At the TASK level, Rb2Sn2SbBi in P3m1 shows a CBM effective mass of 0.11 mₑ.
At the PET-OMat-S (machine-learned potential) level, LaZr2Pd2 in I4/mmm shows a formation energy per atom of -0.48 eV per atom.
According to WC, Zr4GaCdC2 in P-6m2 has an average DOS within approximately ±0.2 eV of the Fermi level of 0.573 states/eV per atom.
At the HISS level, C7H4Br2O in P21 (same cell size and shape as C7H4Cl2O) shows a calculated band gap of 3.82 eV.
At the OFR2 level, La3Sn4Ge2 in C2/m shows an average DOS within approximately ±0.2 eV of the Fermi level of 0.537 states/eV per atom.
At the DFT (PBEsol) level, NbNiSi in P4/nmm shows a formation energy per atom of -0.76 eV per atom.
At the MS2 level, BaMnP in P4/nmm shows an average DOS within approximately ±0.2 eV of the Fermi level of 0.483 states/eV per atom, a spin polarization P close to the Fermi level of -7.63 % and a highest spin magnetic moment among all atomic sites of 1.728 Bohr magnetons.
According to PET-OMat-S (machine-learned potential), IrNiCuAl in Pmmm has a B_0 of 194 GPa.
According to DFT (r2SCAN), Pb2TiBiSe6 in R-3 ((0001) in-plane biaxial strain of -1%) has a V/N of 28.3 Å3/atom.
At the DFT (r2SCAN) level, BaFe2Si in P63/mmc (remark: doubtful) shows a C44 of 11.43 GPa and a VRH Poisson's ratio of 0.289.
At the HSE03 level, Ir2Ga5 in C2/c (under uniaxial strain of -3% in the [010] direction) shows a calculated band gap of 0.00 eV.
At the optB88-vdW level, YNi2Ga in P63/mmc shows an average DOS within approximately ±0.2 eV of the Fermi level of 0.558 states/eV per atom.
According to rev-vdW-DF2, PbTa2O2F8 in P-1 (on the lattice of PbV2O2F8) has a mean nearest-neighbor separation of 1.933 Å and an avg. 1NN shell distance (Ta site) of 1.740 Å.
According to hybrid DFT (HSE06), K2In2S3Te in C2 has a formation energy per atom of -0.96 eV per atom.
According to hybrid DFT (HSE06), Ti5Sn in Cmmm has a calculated band gap of 0.00 eV.
At the DFT (PBEsol) level, CaLa2RhO6 in R-3 (ε_biax = -2.25% in the (0001) plane, all other strains zero) shows a total magnetic moment per atom of 0.10 Bohr magnetons per atom.